First-principles data

Within DD-PBE0 on HSE06 geometries, a Pt substitutional on Ge (PtGe) in rutile germanium dioxide [No. 136] (charge +1, spin 1/2, about D2h symmetry, nucleus: Pt with 6 O at 1.91 to 1.95 Å, part of the defect and with the most spin) (remark: transition-metal guests' couplings missed their lab check; much of the isotropic part may be the PAW potential's error; the orbital term is left out, and may be large) is found to have an isotropic ¹⁹⁵Pt hyperfine coupling a of -576 MHz.